Formula & Space group & Functional & Result \\
\hline
LiHfIrSn & F4̄3m & DFT-HSE06 & computed band gap 2.32 eV \\
FeF₄ & P2₁/c & DFT-r2SCAN & net moment 0.00 μB per atom \\